First-principles data

[GGA-PBE] CaGa2P2 (P63/mmc), neutral Ca interstitial, 30-atom cell, from the pure elements: formation enthalpy = 0.9 eV
[HSE06@PBE] GeSiO₄ (C2, No. 5), (0 0 1)-oriented surface, 12.7 Å film: electron affinity = 4.4 eV
[LDA] Pb₃Sn₂S₅ (lead tin sulfide) (C2/m, No. 12), (0 1 0)-oriented surface, 5.8 Å film: specific surface energy = 0.2 J/m^2
[GGA-PBEsol] MoAlGe (molybdenum aluminum germanide) (P3₂12, No. 153): heat of formation = -0.3 eV/atom